Within HSE, Na4LiInO4 [C2] is found to have a volume per atom of 14.4 Å³ per atom.
Ti3WNi2 [P4/mmm] (cell parameters taken from Ti3WIr2) was studied in GGA-PBEsol, where its calculated energy gap equals 0.00 eV.
Within HSE06+D3(BJ), Lu2S3 [Pnma] (cell parameters taken from Sb2S3) is found to have a lowest optical phonon frequency at Γ (imaginary shown as negative) of 26.11 cm-1.
Mn2Ge [P63/mmc] was studied in MACE-MPA-0 (machine-learned potential) (remark: without LO-TO splitting), where its highest Γ-point phonon frequency equals 249 cm-1.
CoRh [Amm2] was studied in GGA-PBEsol, where its mass per unit volume equals 11.06 g cm⁻³, its mean nearest-neighbour distance equals 2.537 Å, its cell length a equals 4.163 Å, its b equals 7.758 Å, its c lattice constant equals 4.515 Å and its avg. NN distance at the Rh site (12 neighbors) equals 2.588 Å.
Within PET-MAD-S 1.6 (machine-learned potential), RaP2O6 [P-31m] is found to have an elastic stiffness constant C44 of 40.19 GPa, a Poisson's ratio (Voigt–Reuss–Hill average) of 0.279, a longitudinal acoustic velocity (polycrystalline average) of 6.156 km/s, a transverse elastic wave velocity in the polycrystal of 3.409 km/s and a Debye temperature from elastic wave velocities of 490.5 K.
Re3MoSe2Te6 [P3m1] was studied in r2SCAN+rVV10, where its ΔE_f equals -0.01 eV per atom.
Within r²SCAN, RbK4AgSb2 [R-3m] is found to have a ΔE_f of -0.53 eV per atom.
Within rev-vdW-DF2, 1T-TaSe2 is found to have a DOS within ~0.2 eV of E_F of 0.513 states/eV per atom and a Fermi-surface average of v_F of 5.348 10⁵ m/s.
Within GGA-PBEsol, TaNb3CN3 [P3m1] is found to have a calculated energy gap of 0.00 eV.
ZrPt6Si4 [P-6m2] was studied in GGA-PBEsol, where its ΔE_f equals -0.82 eV per atom.
Within PBEsol+DMFT, K3VS2Se2 [Cmm2] is found to have a calculated energy gap of 1.88 eV.